First-principles data

Within r2SCAN, oxygen interstitial close to the amorphous ZrO₂/amorphous Al₂O₃ interface (in amorphous Al₂O₃, 0.9 Å away from interface 1, relaxed coordination 2 × Al + 1 × Zr in charge state +2 and 3 × Al in charge state -2) (remark: one site in one model; a metastable level in HSE06; the defect moves or rebonds away from this site; its depth differs with its charge; the same calculation in HSE06 missed its lab check) is found to have a (0/-1) charge transition level above the VBM of amorphous ZrO₂ of 2.05 eV.